{"formula": "Fm-3m CaF2(111) on R-3m KLuS2(0001)", "xc": "r2SCAN+rVV10", "work of separation W_sep [J/m2]": 0.265, "shortest interatomic distance across the interface [Å]": 2.84, "interfacial dipole energy [eV]": 0.627}
{"formula": "Ti(0001)/LiYF4(101) interface", "xc": "r2SCAN+rVV10", "remark": "this method failed a lab check: a work of adhesion's change between two substrates", "work of separation W_sep [J/m2]": 1.09, "adhesion work (no more than twice the surface energy of the metal) [J/m2]": 1.09, "wetting angle [deg]": 123}